Simulation summary

r2SCAN meta-GGA run on an N dangling bond (backed by two Si) with added F near the interface of Si3N4 on the polar faces of GaN, 2.5 Å into the amorphous Si3N4 from interface 2, the N face, (000-1), of GaN against Si3N4 (remark: one site in one model; the site was built around H, so may be tight; a lower structure may be missing; the passivant doesn't stay bonded at the defect; the defect moves or rebonds away from this site; not checked against measurements) finished: Eb (>0 bound) vs. interstitial F at 4.7 Å in a-Si3N4, EF = E_VBM(GaN) = 4.03 eV, fluorine binding energy relative to the interstitial 4.7 Å inside amorphous Si3N4, with the Fermi level at the middle of the GaN band gap (positive if bound) = 2.54 eV, binding energy of F referenced to interstitial F (4.7 Å into the amorphous Si3N4), Fermi energy at the CBM of GaN, positive = bound = -0.07 eV